DFT results

With rVV10, we obtain for C18H16N2O4 (space group P-1) (-1% biaxial strain in the (100) plane) (remark: doubtful) a hole eff. mass (directional harmonic avg.) of 4.537 mₑ. Calculations on trigonal Cd5ZnSSe5 (space group P3m1) (-3% biaxial strain in (0001), no Poisson relaxation) with r2SCAN yield a hole eff. mass (directional harmonic avg.) of 0.309 mₑ and an avg. in-plane stress (+ = tension) of -3.943 GPa. Calculations on HgZn3S4 (space group P3m1) (-2% biaxial strain in the (0001) plane) with TASK yield a hole eff. mass (directional harmonic avg.) of 0.635 mₑ. Calculations on monoclinic In2NbSbO8 (space group P2) with PBEsol (remark: doubtful) yield a hole eff. mass (directional harmonic avg.) of 1.857 mₑ.